We ran r²SCAN+rVV10 on the etch step (*Si)GeI3 + H2O(g) → *SiH + GeI3(OH)(g) (H2O breaking the last Ge-Si back bond) on Si(111), with one H on each top Si atom (1.15 nm² cell) and found that its bond length d_Si–H in the product for the bond formed in the reaction is 1.50 angstrom.